| Crystal | Symmetry | System | Functional | Remark | Result | experiment |
|---|---|---|---|---|---|---|
| cuprostibite (Cu2Sb) | - | - | PBE+D3(BJ) | - | calculated band gap Eg 0.00 eV | band gap 0 eV (a metal, no gap) |
| GaBSb2 | P3m1, trigonal | neutral V_B (site 1 of 2), 32 atoms per supercell | r2SCAN meta-GGA | - | average outward relaxation of the first-neighbor shell around the defect -0.238 Å; maximum host-atom displacement 1.461 Å | - |
| HfOs | Pm-3m | (110) surface, 11.4 Å film | GGA-PBEsol | - | N(E) within ~0.2 eV of EF 0.614 states/eV per atom | - |
| InAlSbBi | R3m, rhombohedral | (11-20) surface, 9.2 Å slab | WC | - | VBM depth below vacuum 4.55 eV | - |
| Y2Mg | R32, rhombohedral | Sc_Y (next to 4 Mg and 8 Y), 1-in-16 replacement | rev-vdW-DF2 | - | N(E) within ~0.4 eV of EF 1.260 states/eV per atom | - |
| WN | P63mc, hexagonal | (10-10) surface, 10.1 Å slab | GGA-PBEsol | - | N(E) within ~0.4 eV of EF 0.622 states/eV per atom | - |
| ordered Sc0.5Al0.5N | P3m1, trigonal | - | r2SCAN+rVV10 | doubtful: it includes the strain energy of another functional's geometry | E_f -1.74 eV per atom | - |
| ordered RuCl1.5Br1.5 | Amm2, orthorhombic | - | rev-vdW-DF2 | - | a-axis lattice constant 5.719 Å; unit cell dimension b 10.80 Å; lattice parameter c 6.251 Å | - |